CsGdAuTe3 in Cmcm; r²SCAN+rVV10; nearest-neighbour bond length d(Au–Te) 2.74 Å; nearest-neighbour bond length d(Gd–Te) 3.08 Å; nearest-neighbour bond length d(Cs–Te) 3.79 Å